DFT results

[GGA-PBEsol] Ag5In4 [P-1], (001) facet, 8.8 Å thick layer: vacuum work function = 4.18 eV
[HSE] Sc2TiZn3 [P4/mmm], (110) facet, 9.1 Å thick layer: vacuum work function = 3.95 eV
[GGA-PBEsol] C40 tantalum digermanide [P6422], (0001) facet, 4.5 Å thick layer: vacuum work function = 4.40 eV
[GGA-PBEsol] SrAg3Ga [I4mm], (100) facet, 7.0 Å thick layer: vacuum work function = 3.80 eV
[BLYP] Hf2GaN [R-3m], (11-20) facet, 6.4 Å thick layer: vacuum work function = 2.63 eV
[r²SCAN] NbFeGe [Pnma], (010) facet, 5.7 Å thick layer (remark: doubtful: the cells may be in different spin or electronic states, so their differences needn't come from the stated change): vacuum work function = 4.35 eV
[vdW-DF2] HfPtAl [P-62m], (10-10) facet, 18.4 Å thick layer: vacuum work function = 4.37 eV
[r2SCAN+D3(BJ)-ATM] ordered InAs0.25Sb0.75 [C2/m], (010) facet, 6.2 Å thick layer: vacuum work function = 4.39 eV
[GGA-PBEsol] BaSbAs [P21/m], (010) facet, 6.4 Å thick layer: vacuum work function = 3.36 eV
[HISS] ScZrTe [P4/nmm], (001) facet, 7.9 Å thick layer: vacuum work function = 2.68 eV
[HSE06+D3(BJ)] NbSn2PtS8 [P2/m], atomically thin sheet, N = 2 layers (remark: doubtful): vacuum work function = 5.58 eV
[HSE] CoNiCu [P4/nmm], (100) facet, 6.2 Å thick layer (remark: doubtful): vacuum work function = 4.12 eV